Simulation summary

[PBEsol] ordered Sn0.8Ge0.2S0.6Te0.4 (space group Cm): volume = 25.6 Å³/atom
[AM05] Zr2Nb3C2N3 (space group R3m): volume = 11.2 Å³/atom
[rev-vdW-DF2] Ge2SbBiTe5 (space group P3m1): volume = 30.7 Å³/atom
[vdW-DF-cx] Ag3Hg (space group Pm-3m): volume = 17.6 Å³/atom